With dielectric-dependent r2SCAN hybrid on r2SCAN geometries, we obtain for interstitial C at the core of the basal 90° Shockley partial dislocation with C core atoms in hexagonal silicon carbide (SiC) [P6₃mc] (4H polytype, Burgers vector 1/3⟨1-100⟩, line along ⟨11-20⟩, glide plane (0001), core structure: glide set, with the single-period reconstruction, one defect per 12.3 Å of line) (remark: the same calculation in r2SCAN missed its lab check in Si; may include the metastable core's own relaxation) a defect–dislocation interaction energy at defect charge q = 0, with attraction counted as positive of 5.63 eV.